First-principles data

Crystal & Symmetry & System & Theory & Result \\
\hline
Hf2Cr2C3 & C2/m & - & r²SCAN & magnetization M 0.00 Bohr magnetons per atom \\
CaAu$_{3}$Ga & Pa-3 & (1 1 0) facet, top layer a half layer of Ca$_{2}$Ga$_{2}$, then Au & r²SCAN & vertical relaxation of surface calcium (negative towards the centre of the slab) -0.23 Å; vertical relaxation of surface gallium (negative towards the centre of the slab) -0.19 Å \\